{"formula": "InGaZnO₄ in a low-density amorphous state at 4.75 g/cm³", "case": "O atom (bonded to 2 In, 1 Ga and 1 Zn; 2.59 Å from the defect) at an O vacancy holding one H (charge +1; as H on metal; the missing O was bonded to 2 Ga and 1 Zn; nearest metals Zn at 2.0 Å, Ga at 2.5 Å, Ga at 3.3 Å, In at 3.6 Å and In at 3.7 Å)", "xc": "LAK on r²SCAN geometries", "remark": "such values missed their lab check; a learned potential made the glass; includes a lasting rearrangement of the glass", "nuclear quadrupole coupling constant C_Q of ¹⁷O [MHz]": 3.97}